With ωB97M-V/C-PCM//B3LYP-D4, we obtain for the aqueous oxidation of the Ge-Si bond of GeH2(OH)-SiH3 (a cluster model of SiGe) by H2SO5 (3 further explicit waters, etchant at 1 mol/L, its parts already together, multistep oxidation) (remark: this method missed its lab check; the change with temperature is unreliable; ωB97M-V's barriers for Ge and SiGe are far above those from measured etch rates) a log10 of the Eyring rate per bond in s⁻¹ (80 °C, 1 mol/L of preassociated etchant) of -0.9 and a log10 of the Eyring rate per bond in s⁻¹ (130 °C, 1 mol/L of preassociated etchant) of -0.4.

Calculations on the aqueous cleavage of the Ga-O bond of Ga(OH)2(H2O)-OSn(OH)3 (a cluster model of an oxide of In, Ga, Zn or Sn, such as IGZO or ITO) by acid hydrolysis with H3O⁺ (3 further explicit waters, etchant at 1 mol/L, hydrolysis) with ωB97M-V/C-PCM//B3LYP-D4 (remark: this method missed its lab check; the change with temperature is unreliable; a structure keeps a stray imaginary mode; the metal has fewer neighbors than in many solids, so may react far more easily than its film; the metal may hold too few waters; ωB97M-V's barriers on metals are below measured ones; forms with a further bridge, which can be much lower, were left out) yield a log10 of the Eyring rate per bond in s⁻¹ (80 °C, 1 mol/L of etchant) of 5.9 and a log10 of the Eyring rate per bond in s⁻¹ (160 °C, 1 mol/L of etchant) of 7.2.

Calculations on Si–Ge bond cleavage in SiH2(GeH3)-GeH3 (a cluster model of SiGe) by F⁻ in aqueous solution (2 further explicit waters, etchant at 1 mol/L, associative path) with ωB97M-V/C-PCM//B3LYP-D4 (remark: this method missed its lab check; the change with temperature is unreliable; ωB97M-V's barriers for Ge and SiGe are far above those from measured etch rates) yield a log10 of the Eyring rate per bond in s⁻¹ (80 °C, 1 mol/L of etchant) of 3.4.

Calculations on the aqueous cleavage of the In-O bond of [In(OH)3-OSi(OH)3]⁻ (a cluster model of a silicate of In) by HF (3 further explicit waters, etchant at 1 mol/L, a path on which the metal first binds the new group) with r2SCAN-D4/SMD//B3LYP-D4 (remark: this method missed its lab check; the change with temperature is unreliable; the metal has fewer neighbors than in many solids, so may react far more easily than its film; the metal may hold too few waters; ωB97M-V's barriers on metals are below measured ones; forms with a further bridge, which can be much lower, were left out) yield a log10 of the Eyring rate per bond in s⁻¹ (80 °C, 1 mol/L of etchant) of 9.6.